Calculated properties

Calculations on the (v$_{\mathrm{Al}}$–O$_{\mathrm{i}}$) defect complex in Al$_5$Mo [No. 167] (vacancy on the 12c Al site, in a hole beside the vacant site) with DFT-PBEsol (remark: not checked against measurements) yield a relative formation energy of O (most stable site = 0) under extreme Al-rich conditions, at which a native defect forms at no energy cost of 1.06 eV, a relative formation energy of O (most stable site = 0) under extreme Mo-rich conditions, at which a native defect forms at no energy cost of 0.54 eV and a ΔE$_f$ relative to the most stable O site (midpoint chemical potentials) of 0.80 eV.
With DFT-r2SCAN, we obtain for the (v$_{\mathrm{Ca}}$–O$_{\mathrm{i}}$) defect complex in Al$_2$Ca [No. 227] (remark: not checked against measurements) a relative formation energy of O (most stable site = 0) under extreme Al-rich conditions, at which a native defect forms at no energy cost of 0.46 eV, a relative formation energy of O (most stable site = 0) under extreme Ca-rich conditions, at which a native defect forms at no energy cost of 2.74 eV and a ΔE$_f$ relative to the most stable O site (midpoint chemical potentials) of 1.60 eV.